Computed values

compound & space group & case & method & work function [eV] \\
\hline
Ta-Nb-Ru compound TaNb6Ru7 & C2/m & (110) surface plane, 8.5 Å film & BEEF-vdW & 4.39 \\